r²SCAN on r²SCAN+rVV10 geometries gives a vacuum-separated ZrO2 (101) slab containing 8 cation planes and constructed from the non-centrosymmetric orthorhombic structure (space group Pca2_1) (P ∥ c, 1 NH3(ads) per face, 37 Å² cell) (remark: not checked against measurements; includes the effect of the field from its faces' net charge; it may have no barrier to the lower form; only metastable) a surface excess energy per unit area relative to the parent crystal and gaseous NH3 at 0 K, averaged over both sides of 1.273 J m⁻², an E_rel w.r.t. monoclinic P21/c bulk and NH3(g) at 0 K of 418.3 meV per cation and a ΔE per adsorbed NH3 with respect to the clean film (negative when adsorption is favored) of -1.453 eV.
PBEsol on r²SCAN+rVV10 geometries predicts that a free-standing (100) film of 8 cation layers cut from tetragonal (P42/nmc) HfO2 (indexed on a 3.6 × 3.6 × 5.2 Å cell, in-plane lattice relaxed, with areas as cut, bare) (remark: not checked against measurements; the film left that phase as it relaxed, and what it became depends on the search) has a surface excess energy per unit area relative to the parent crystal, averaged over both sides of 0.752 J m⁻², an energy difference E − Em (m: bulk monoclinic P21/c phase) of 350.6 meV per cation and an absolute vacuum-level difference between the two surfaces of 0.00 eV.